Simulation summary

GGA-PBE predicts that half-Heusler ScPdSb (space group F-43m) (remark: doubtful: the gap is so narrow that the bands may be inverted) has an electron effective mass of 0.80 m_e.
r²SCAN predicts that AlB$_3$Ga$_2$N$_3$P$_3$ (space group P31m, No. 157) has an electron effective mass of 0.26 m_e.
LDA predicts that diphosphorus trisulfide (space group P$\bar{1}$, No. 2) (remark: doubtful) has an electron effective mass of 0.93 m_e.
GGA-PBE gives Zn4SSeTe2 (space group Cm) an electron effective mass of 0.10 m_e.
LDA (VWN) gives Ca$_4$O$_8$PbSn (space group P2/m, No. 10) an electron effective mass of 0.41 m_e.
r²SCAN+rVV10 predicts that GeBiSbTe4 (space group R3m, No. 160) (remark: doubtful) has an electron effective mass of 0.24 m_e.
LDA gives a sheet of WSSe (space group R3m) (1 layer) (remark: doubtful) an electron effective mass of 0.66 m_e.
r²SCAN predicts that S$_3$SeSr$_4$ (space group Pm$\bar{3}$m, No. 221) has an electron effective mass of 0.41 m_e.
mBJ predicts that Al$_2$InN$_6$Sc$_3$ (space group C2/m, No. 12) (remark: doubtful) has an electron effective mass of 0.56 m_e.
PBE+D3(BJ) predicts that a free-standing 2D crystal of SSe$_3$W$_2$ (space group Cm, No. 8) (2 monolayers) (remark: doubtful) has an electron effective mass of 0.52 m_e.
PBEsol+D3 predicts that AgKS$_4$Sb$_2$ (space group C2, No. 5) has an electron effective mass of 0.31 m_e.
mBJ predicts that Ba$_2$O$_6$SnTi (space group Fm$\bar{3}$m, No. 225) has an electron effective mass of 0.46 m_e.
LDA predicts that Pb$_4$S$_2$SeTe (space group Fmm2, No. 42) has an electron effective mass of 0.12 m_e.
GGA-PBEsol gives Al$_2$As$_3$Ga$_2$Sb (space group Fmm2, No. 42) an electron effective mass of 0.13 m_e.
GGA-PBE gives BiBr$_5$ClCs$_2$In (space group I4mm, No. 107) an electron effective mass of 0.20 m_e.
PBE+D3(BJ) gives In3Ga3S2Se4 (space group Cm) an electron effective mass of 0.11 m_e.